Simulation summary

detailed balance with unit sticking on rev-vdW-DF2 gives AlCl₃ adsorbed on the Mo(321) surface (remark: this method missed its lab check on binding energies; some starts fell apart, so it may be short-lived) a log10 of the desorption rate constant in s⁻¹ at 200 °C of -20.0, a log10 of the desorption rate constant in s⁻¹ at 300 °C of -13.7 and a log10 of the desorption rate constant in s⁻¹ at 400 °C of -9.2.